Computed values

formula	symmetry	case	method	remark	heat of formation [eV per atom]
Zr4NS	I41md	-	HSE06	doubtful: it includes the strain energy of another functional's geometry	-1.21
Sr4MgZn3	I4/mmm	-	r2SCAN	-	-0.12
Ag4Hg2Sn2SeS7	P1	-	PBEsol	-	-0.23
LaCu2F6	C2/m, #12	-	SevenNet-l3i5 (machine-learned potential)	-	-2.58
V2AgGa	P21/m, #11	-	vdW-DF2	-	0.09
AuAg2S2	I4/mmm, #139	-	MACE-MPA-0 (machine-learned potential)	-	-0.02
AcTlSe2	R-3m	-	OFR2	doubtful: it includes the strain energy of another functional's geometry	-1.53
Y3Sc2Sb3	P63/mcm, #193	-	OFR2	doubtful: it includes the strain energy of another functional's geometry	-1.02
WSnS2Te2	Cm, #8	two-dimensional (2D) nanosheet, 1 ML	HSE06	doubtful: it includes the strain energy of another functional's geometry	-0.07
Sn2Ge3C	Imm2, #44	-	LDA	-	0.45
CsRbOsO4	I-4, #82	-	HSE06	-	-1.28
WAlO4	Cmmm, #65	-	LDA	doubtful: it includes the strain energy of another functional's geometry	-2.89